{"formula": "an interstitial O2 molecule in amorphous InGaZnO4", "case": "charge 0, as a triplet O2 molecule, with O bonded to no metal, and O bonded to no metal", "xc": "r2SCAN meta-GGA", "remark": "a learned potential made the glass", "O-O bond length [Å]": 1.206, "highest harmonic wavenumber of the defect's atoms, with the host held [cm-1]": 1560, "mean Bader charge of that O [e]": -0.06}